Computed values

- Ca3NbFe2S9 (P-3m1), on the lattice of Sr3NbFe2S9: mBEEF DOS within ~0.4 eV of EF 0.385 states/eV per atom, spin polarization near the Fermi level -29.86 %, maximum local spin moment 3.294 Bohr magnetons
- Ba2AlNbO6 (Fm-3m): DFT-HSE06 a-axis lattice constant 7.946 Å, ρ_calc 6.494 g cm⁻³, average distance from each atom to its closest neighbor 2.144 Å, shortest bond length from Ba to its first coordination sphere 2.809 Å, distance from Ba to its farthest first-shell neighbor 2.809 Å
- PdCu2Si (Amm2): PET-OMat-S (machine-learned potential) compression modulus 144 GPa
- SnGeSe2 (Pm), -1.5% uniaxial strain along [010]: rev-vdW-DF2 atomic volume 25.4 A^3/atom
- Ba4Sn2As5 (P2/m): DFT-PBEsol DOS within ~0.4 eV of EF 0.476 states/eV per atom
- PdTe2 (P-3m1), +2.25% shear strain between [0001] and [1-100]: GW (G₀W₀@PBE) DOS within ~0.2 eV of EF 0.436 states/eV per atom, average electron speed at the Fermi level 5.711 10⁵ m/s
- KAlSe2 (I4/mcm), -1.2% biaxial strain in the (001) plane: DFT-r2SCAN optical transition energy (median) 6.652 eV, E_strained − E_unstrained 1.551 meV atom⁻¹, mean in-plane stress σ∥ (positive = tensile) -0.754 GPa
- Sn2Se3 (R-3): DFT-r2SCAN E_f -0.37 eV per atom